DFT results

At the PBEsol level, Si: the Si(001) surface with 1 Ge and 3 H added, structure ccb383 shows a ΔE vs. initial structure of 0.64 eV.